Ti(N(CH3)2)2Cl2 adsorbed on N/Ti-terminated TiN(100) by rev-vdW-DF2 => Ti-Cl bond length within the adsorbate 2.37 Å
Ti(CH<sub>3</sub>)Cl on the Al-terminated (110) surface of Al<sub>3</sub>Ti by rev-vdW-DF2 => Ti-Cl bond length within the adsorbate 2.35 Å